Calculated properties

Task: estimate the r2SCAN+rVV10 result for the etch step (*Si)2GeCl2 → the surface without it + GeCl2(g) (GeCl2 leaving; once the site has reacted with 1 HCl) on (2×1)-reconstructed Si0.5Ge0.5(100) surface with each dimer atom terminated by one chlorine atom (at the Ge that starts bonded to Cl at 2.17, Cl at 2.19, Si at 2.41 and Si at 2.43 Å, whose 2.43 Å bond breaks, whose 2.41 Å bond breaks, 1.22 nm² cell) (remark: this method missed its lab check on desorption; includes the strain of a crowded layer; one random arrangement of the alloy).
Answer: ΔE for the reaction giving separated products 2.13 eV and E_des of the gaseous product 0.58 eV